Formula; Symmetry; Case; Method; Remark; Result
GaInNAs; Pmn21; -3% biaxial strain in the (001) plane, other dimensions held; r²SCAN; without LO-TO splitting; highest zone-center phonon 611 cm⁻¹
ZrWS4; P-6m2, No. 187; -; r2SCAN+rVV10; -; calculated band gap 0.0 eV
Pb4Se3S; Cm; -; r²SCAN; doubtful; hole mass (harmonic mean over directions) 1.569 m_e
Pb2Ge3; C2/m; on the lattice of Sn2Ge3; r²SCAN; -; density of states within about 0.2 eV of the Fermi level 0.100 states/eV per atom
Na2Ca2SbBi; P4mm; -; SevenNet-0 (machine-learned potential); -; formation energy -0.6 eV per atom
LaAlGe; P6/mmm; -; mBEEF; -; density of states within about 0.2 eV of the Fermi level 0.331 states/eV per atom
TiGe2O6; P-31m, No. 162; on the lattice of ZrGe2O6; HSE06; -; calculated smallest direct gap 3.640 eV
HgSnSbBi; R3m, No. 160; -; PET-OMat-S (machine-learned potential); -; volume 39 Å³ per atom